First-principles data

With DFT-r2SCAN, we obtain for PtAuSn4 (space group P4/mmm, No. 123) an interband imaginary permittivity ε″ at 3 eV of 14 and an interband imaginary permittivity ε″ at 5 eV of 6.9. Calculations on Mg4RhPt2Au (space group R-3m) with DFT-r2SCAN yield an interband imaginary permittivity ε″ at 0.5 eV of 42, an interband imaginary permittivity ε″ at 0.75 eV of 22, an interband imaginary permittivity ε″ at 1 eV of 19, an interband imaginary permittivity ε″ at 1.25 eV of 20, an interband imaginary permittivity ε″ at 1.5 eV of 17 and an interband imaginary permittivity ε″ at 2 eV of 14. Calculations on La3Pt6Zn2 (space group Im-3m, No. 229) with DFT-r2SCAN yield an interband imaginary permittivity ε″ at 3 eV of 14 and an interband imaginary permittivity ε″ at 5 eV of 8.9. Calculations on r-TiAl2 with DFT-r2SCAN yield an interband imaginary permittivity ε″ at 0.5 eV of 66, an interband imaginary permittivity ε″ at 0.75 eV of 48, an interband imaginary permittivity ε″ at 1 eV of 37, an interband imaginary permittivity ε″ at 1.25 eV of 31, an interband imaginary permittivity ε″ at 1.5 eV of 27 and an interband imaginary permittivity ε″ at 2 eV of 21. Calculations on Ba2AgSn3 (space group Fmmm) with DFT-r2SCAN yield an interband imaginary permittivity ε″ at 3 eV of 13 and an interband imaginary permittivity ε″ at 5 eV of 5.6. Calculations on Mg8ZnIn2 (space group Immm, No. 71) with DFT-r2SCAN yield an interband imaginary permittivity ε″ at 3 eV of 7.1 and an interband imaginary permittivity ε″ at 5 eV of 1.1. With DFT-r2SCAN, we obtain for PdCu4Al2 (space group I4/mmm, No. 139) an interband imaginary permittivity ε″ at 0.5 eV of 54, an interband imaginary permittivity ε″ at 0.75 eV of 57, an interband imaginary permittivity ε″ at 1 eV of 29, an interband imaginary permittivity ε″ at 1.25 eV of 15, an interband imaginary permittivity ε″ at 1.5 eV of 10 and an interband imaginary permittivity ε″ at 2 eV of 6.1. Calculations on CaRhCuSi2 (space group I-4m2, No. 119) with DFT-r2SCAN yield an interband imaginary permittivity ε″ at 3 eV of 7.8 and an interband imaginary permittivity ε″ at 5 eV of 6.5. Calculations on SrCa2Ir (space group Cmcm, No. 63) with DFT-r2SCAN yield an interband imaginary permittivity ε″ at 0.5 eV of 33, an interband imaginary permittivity ε″ at 0.75 eV of 22, an interband imaginary permittivity ε″ at 1 eV of 25, an interband imaginary permittivity ε″ at 1.25 eV of 22, an interband imaginary permittivity ε″ at 1.5 eV of 14 and an interband imaginary permittivity ε″ at 2 eV of 15. Calculations on Co6RhPt (space group P-6m2, No. 187) with DFT-r2SCAN yield an interband imaginary permittivity ε″ at 0.5 eV of 62, an interband imaginary permittivity ε″ at 0.75 eV of 30, an interband imaginary permittivity ε″ at 1 eV of 26, an interband imaginary permittivity ε″ at 1.25 eV of 35, an interband imaginary permittivity ε″ at 1.5 eV of 51 and an interband imaginary permittivity ε″ at 2 eV of 41. With DFT-r2SCAN, we obtain for La2Ir3CuAs4 (space group P-4m2, No. 115) an interband imaginary permittivity ε″ at 0.5 eV of 64, an interband imaginary permittivity ε″ at 0.75 eV of 36, an interband imaginary permittivity ε″ at 1 eV of 26, an interband imaginary permittivity ε″ at 1.25 eV of 22, an interband imaginary permittivity ε″ at 1.5 eV of 16 and an interband imaginary permittivity ε″ at 2 eV of 10. Calculations on ScTiZn6 (space group P-6m2, No. 187) with DFT-r2SCAN yield an interband imaginary permittivity ε″ at 0.5 eV of 74, an interband imaginary permittivity ε″ at 0.75 eV of 66, an interband imaginary permittivity ε″ at 1 eV of 44, an interband imaginary permittivity ε″ at 1.25 eV of 29, an interband imaginary permittivity ε″ at 1.5 eV of 19 and an interband imaginary permittivity ε″ at 2 eV of 17.